Computed values

Sc5N4 (R-3m, rhombohedral) was studied in r²SCAN, where its atomic volume equals 12.9 Å³ per atom.